First-principles data

With r2SCAN meta-GGA, we obtain for Fe$_2$CoPdN [P4/mmm, no. 123] a volume of 11 Å³/atom.

With r2SCAN+rVV10, we obtain for Cs2Zn3SnAs4 [P42/mcm] an energy of formation of -0.5 eV/atom.

With r2SCAN+rVV10, we obtain for Sr$_3$PbTe$_4$ [P4/mmm, no. 123] a net moment of 0.0 μB/atom.

Calculations on SrPdF$_4$ [I4/mcm, no. 140] with DFT (PBE) yield a volume of 16 Å³/atom.

With r2SCANh, we obtain for LiSrN [Pnma] a net moment of 0.0 μB/atom.

Calculations on K$_2$MgCrF$_6$ [P4$_2$/mmc, no. 131] with r2SCAN+U yield an energy of formation of -3.2 eV/atom.

With r2SCAN meta-GGA, we obtain for Ta$_2$WSi$_6$ [C222, no. 21] a computed band gap of 0.0 eV.

With r2SCAN meta-GGA, we obtain for TaFe [Pm-3m] a density of 13.70 g/cm³, an energy above competing phases of 43 meV/atom, a cohesive energy of 6.36 eV/atom and a states at Fermi level of 0.60 per eV per atom.

With r2SCAN+U, we obtain for K$_3$Mn$_2$SbO$_6$ [C2/m, no. 12] a computed least direct gap of 2.12 eV.

Calculations on NaCdF$_3$ [Pnma, no. 62] with r2SCAN meta-GGA yield a net moment of 0.0 μB/atom.

With r2SCAN+U, we obtain for KMn$_2$F$_6$ [Fm$\bar{3}$m, no. 225] a states at Fermi level of 0.112 per eV per atom.

Calculations on Zr6OsAs2 [P-62m] with r2SCAN meta-GGA yield a net moment of 0.0 μB/atom.

Calculations on Mn2CrCl6 [C2/m] with r2SCAN+U+rVV10 yield an energy of formation of -1.5 eV/atom.

Calculations on La$_3$NiO$_6$ [P2/m, no. 10] with r2SCAN meta-GGA yield an energy of formation of -3.0 eV/atom.

Calculations on CsCuThTe$_3$ [Cmcm, no. 63] with HSE06 hybrid DFT yield a computed band gap of 1.7 eV.

Calculations on HfTi$_2$Nb$_4$P [Cmcm, no. 63] with r2SCAN meta-GGA yield an energy of formation of -0.4 eV/atom.

Calculations on Ta3Sb2O10F [R3] with r2SCAN+rVV10 yield an energy of formation of -2.5 eV/atom.

Calculations on cubic double perovskite barium magnesium tungstate with evGW0 yield a computed band gap of 4.9 eV.

Calculations on antifluorite dicalcium silicide with diffusion Monte Carlo on cohesion (with LDA's fixed nodes, against r2SCAN+rVV10) yield a correction by diffusion Monte Carlo to the cohesive energy of -0.38 eV per atom.

Calculations on sodium monosulfide [P6$_3$/mmc, no. 194] with r2SCAN meta-GGA yield a density of 2.15 g/cm³, an energy above competing phases of 97 meV/atom and a cohesive energy of 2.88 eV/atom. In experiments on Na2S (Fm-3m), the density is 1.856 g/cm³ (293 K) and the cohesive energy is 204.7 kcal/mol (experimental atomization energy per formula unit).

With r2SCAN meta-GGA, we obtain for AgMn2FeSe4 [Pmn21] a net moment of 0.6 μB/atom.

Calculations on Li3Fe2Cr2O8 [C2/m] with r2SCAN+U yield a spin polarisation of a current along its best direction of 0.0 %, a largest altermagnetic splitting of 0.00 eV and a mean altermagnetic splitting of 0.000 eV.

Calculations on Ca$_2$Ir$_3$Ga [P6$_3$/mmc, no. 194] with r2SCAN meta-GGA yield a density of 11.30 g/cm³ and a states at Fermi level of 0.568 per eV per atom.

Calculations on TiWC2 [Pnma] with r2SCAN meta-GGA yield an energy of formation of -0.3 eV/atom.